First-principles data

r²SCAN on HSE06 geometries predicts that a Mn atom occupying a Hf lattice site (MnHf) in HfO₄Zr (Pc) (polar orthorhombic phase, Hf and Zr in alternate (001) planes, charge +1, spin 2, about C1 symmetry, nucleus: O with 2 Hf at 2.01 to 2.23 Å and 1 Zr at 2.16 Å, 4.01 Å from the atom with the most spin) (remark: a state with opposed spins is lower; the ground state is unsure; in a test radical the isotropic part was over 25% off the all-electron value) has an isotropic part of the ¹⁷O hyperfine tensor of -3.14 MHz and an A_dip(¹⁷O) (A∥ = A_iso + 2A_dip) of -2.81 MHz.
PBEsol on HSE06 geometries gives Zn on In's site next to Zr on In's site in bixbyite In2O3 (Ia-3) (charge +1, spin 1/2, on the In site with 6 O at a mean 2.19 Å and the In site with 6 O at a mean 2.19 Å, about C1 symmetry, nucleus: O with 3 In at 2.17 to 2.27 Å, with the most spin) an isotropic part of the ¹⁷O hyperfine tensor of -23.6 MHz, an A_dip(¹⁷O) (A∥ = A_iso + 2A_dip) of -84.0 MHz, a ¹⁷O NQCC of -7.37 MHz and a Voronoi atomic spin population ρ of 0.572 electrons.
PBEsol on HSE06 geometries gives C on O's site next to Mg on Ga's site in beta-Ga2O3 (C2/m) (charge 0, spin 1/2, on the O site with 3 Ga at a mean 1.91 Å and the Ga site with 6 O at a mean 2.00 Å, about C1 symmetry, nucleus: O with 3 Ga at 1.82 to 2.00 Å, 2.74 Å from the atom with the most spin) an isotropic part of the ¹⁷O hyperfine tensor of -22.1 MHz, an A_dip(¹⁷O) (A∥ = A_iso + 2A_dip) of -4.82 MHz, a ¹⁷O NQCC of 4.64 MHz and a Voronoi atomic spin population ρ of 0.032 electrons.
PBEsol on HSE06 geometries gives a defect pair of an Al atom occupying a Si lattice site and a F atom occupying an O lattice site (AlSi–FO) in zircon-type HfO₄Si (charge +1, spin 1/2, about C1 symmetry, nucleus: O with 1 Si at 1.63 Å and 2 Hf at 2.11 to 2.32 Å, 2.79 Å from the atom with the most spin) an isotropic part of the ¹⁷O hyperfine tensor of -2.54 MHz, an A_dip(¹⁷O) (A∥ = A_iso + 2A_dip) of -7.24 MHz, a ¹⁷O NQCC of 2.30 MHz and a Voronoi atomic spin population ρ of 0.045 electrons.
DD-PBE0 on HSE06 geometries predicts that N on O's site next to N on O's site in theta-Al2O3 (C2/m) (charge -1, spin 1/2, on the O site with 3 Al at a mean 1.79 Å and the O site with 3 Al at a mean 1.79 Å, about C2h symmetry, nucleus: O with 3 Al at 1.75 to 1.90 Å, 2.81 Å from the atom with the most spin, mean of 4 alike) (remark: this charge is never the stable one) has an isotropic part of the ¹⁷O hyperfine tensor of -1.16 MHz, an A_dip(¹⁷O) (A∥ = A_iso + 2A_dip) of -0.96 MHz, a ¹⁷O NQCC of 2.97 MHz and a Voronoi atomic spin population ρ of 0.004 electrons.
PBEsol on HSE06 geometries gives Sc on Hf's site next to Si on Hf's site in HfO2 (Pca21) (charge -2, spin 1/2, about C1 symmetry, nucleus: O with 1 Si at 1.69 Å, 1 Sc at 2.13 Å and 1 Hf at 2.17 Å, 1.69 Å from the atom with the most spin) (remark: the electron may be partly the host's own) an isotropic part of the ¹⁷O hyperfine tensor of -44.4 MHz, an A_dip(¹⁷O) (A∥ = A_iso + 2A_dip) of -8.02 MHz and a Voronoi atomic spin population ρ of 0.052 electrons.
r²SCAN on HSE06 geometries predicts that Cu on Y's site in cubic Y2O3 (Ia-3) (charge +1, spin 1/2, on the Y site with 6 O at a mean 2.28 Å, about C1 symmetry, nucleus: O with 4 Y at 2.28 to 2.37 Å, 2.7 Å from the atom with the most spin) (remark: in a test radical the isotropic part was over 25% off the all-electron value) has an isotropic part of the ¹⁷O hyperfine tensor of -28.3 MHz and an A_dip(¹⁷O) (A∥ = A_iso + 2A_dip) of -23.8 MHz.
HSE predicts that an Os atom occupying a Mg lattice site (OsMg) in MgO (charge +2, spin 1, about D4h symmetry, nucleus: O with 6 Mg at 2.05 to 2.13 Å, 4.68 Å from the atom with the most spin, mean of 16 alike) has an isotropic part of the ¹⁷O hyperfine tensor of -0.21 MHz, an A_dip(¹⁷O) (A∥ = A_iso + 2A_dip) of -0.18 MHz, a ¹⁷O NQCC of -0.22 MHz, an electric field gradient asymmetry parameter of 0.50, a Voronoi atomic spin population ρ of 0.001 electrons and a net p-electron spin within the atom's projector augmented-wave sphere of 0.001 electrons.
DD-PBE0 on HSE06 geometries predicts that Al on Zr's site next to interstitial H in monoclinic ZrO2 (P21/c) (charge -1, spin 1/2, about C1 symmetry, nucleus: O with 4 Zr at 2.16 to 2.28 Å, 2.18 Å from the atom with the most spin) (remark: this charge is never the stable one) has an isotropic part of the ¹⁷O hyperfine tensor of 0.81 MHz, an A_dip(¹⁷O) (A∥ = A_iso + 2A_dip) of -6.11 MHz and a Voronoi atomic spin population ρ of 0.071 electrons.
DD-PBE0 on HSE06 geometries gives a Hg atom occupying a Sn lattice site (HgSn) in rutile O₂Sn (charge +1, spin 1/2, about C2h symmetry, nucleus: O with 2 Sn at 2.03 to 2.04 Å and 1 Hg at 2.21 Å, with the most spin, mean of 2 alike) an isotropic part of the ¹⁷O hyperfine tensor of -57.7 MHz, an A_dip(¹⁷O) (A∥ = A_iso + 2A_dip) of -49.6 MHz, a ¹⁷O NQCC of 8.88 MHz and a Voronoi atomic spin population ρ of 0.303 electrons.
DD-PBE0 on HSE06 geometries predicts that a defect pair of an Ag atom occupying a Zn lattice site and a Si atom occupying a Zn lattice site (AgZn–SiZn) in OZn (charge +2, spin 1/2, about C1 symmetry, nucleus: O with 3 Zn at 1.93 to 2.02 Å and 1 Ag at 2.09 Å, 2.09 Å from the atom with the most spin) has an isotropic part of the ¹⁷O hyperfine tensor of -15.6 MHz, an A_dip(¹⁷O) (A∥ = A_iso + 2A_dip) of -20.2 MHz, a ¹⁷O NQCC of -1.47 MHz and a Voronoi atomic spin population ρ of 0.118 electrons.
DD-PBE0 on HSE06 geometries gives a defect pair of a Sn atom occupying a Si lattice site and the Li interstitial (Sn_Si–Liᵢ) in alpha-quartz O₂Si (P3₂21) (charge 0, spin 1/2, about C1 symmetry, nucleus: O with 1 Si at 1.59 Å and 1 Sn at 1.97 Å, 1.97 Å from the atom with the most spin) an isotropic part of the ¹⁷O hyperfine tensor of -120 MHz, an A_dip(¹⁷O) (A∥ = A_iso + 2A_dip) of -22.2 MHz, a ¹⁷O NQCC of -4.47 MHz and a Voronoi atomic spin population ρ of 0.135 electrons.
r²SCAN on HSE06 geometries predicts that a Co atom occupying a Ti lattice site (CoTi) in tetragonal O₃SrTi (charge 0, spin 1/2, about C1 symmetry, nucleus: O with 1 Ti at 1.92 Å, 1 Co at 1.94 Å and 4 Sr at 2.67 to 2.78 Å, 1.94 Å from the atom with the most spin) (remark: some of the distortion may be the host's own; in a test radical the isotropic part was over 25% off the all-electron value) has an isotropic part of the ¹⁷O hyperfine tensor of -2.67 MHz and an A_dip(¹⁷O) (A∥ = A_iso + 2A_dip) of -4.32 MHz.
PBEsol on HSE06 geometries gives a defect pair of a N atom occupying an O lattice site and a N atom occupying an O lattice site (NO–NO) in zircon-type O₄SiZr (charge +1, spin 1/2, about C1 symmetry, nucleus: O with 1 Si at 1.61 Å and 2 Zr at 2.15 to 2.31 Å, 2.83 Å from the atom with the most spin) (remark: a lower, rearranged state exists) an isotropic part of the ¹⁷O hyperfine tensor of -3.08 MHz, an A_dip(¹⁷O) (A∥ = A_iso + 2A_dip) of -3.20 MHz, a ¹⁷O NQCC of -2.42 MHz and a Voronoi atomic spin population ρ of 0.019 electrons.
DD-PBE0 on HSE06 geometries predicts that a Mo atom occupying a Ge lattice site (MoGe) in rutile GeO₂ (P4₂/mnm) (charge 0, spin 1, about D2h symmetry, nucleus: O with 2 Ge at 1.86 to 1.88 Å and 1 Mo at 1.99 Å, 1.99 Å from the atom with the most spin, mean of 4 alike) has an isotropic part of the ¹⁷O hyperfine tensor of 1.62 MHz, an A_dip(¹⁷O) (A∥ = A_iso + 2A_dip) of -2.31 MHz, a ¹⁷O NQCC of 5.81 MHz and a Voronoi atomic spin population ρ of 0.066 electrons.
r²SCAN on HSE06 geometries predicts that a Sn atom occupying a La lattice site (SnLa) in hexagonal La₂O₃ (P3̄m1) (charge -2, spin 1/2, about C1 symmetry, nucleus: O with 1 Sn at 2.31 Å and 3 La at 2.31 to 2.45 Å, 2.31 Å from the atom with the most spin, mean of 2 alike) (remark: this charge is never the stable one; in a test radical the isotropic part was over 25% off the all-electron value) has an isotropic part of the ¹⁷O hyperfine tensor of -23.5 MHz and an A_dip(¹⁷O) (A∥ = A_iso + 2A_dip) of -9.74 MHz.
r²SCAN on HSE06 geometries gives an Os atom occupying a Ga lattice site (OsGa) in GaInO₄Zn (P2/m) (Ga and Zn ordered in rows, charge 0, spin 3/2, about Cs symmetry, nucleus: O with 2 Ga at 1.87 to 2.14 Å and 2 Zn at 1.98 Å, 3.63 Å from the atom with the most spin) (remark: in a test radical the isotropic part was over 25% off the all-electron value) an isotropic part of the ¹⁷O hyperfine tensor of -7.59 MHz and an A_dip(¹⁷O) (A∥ = A_iso + 2A_dip) of -0.89 MHz.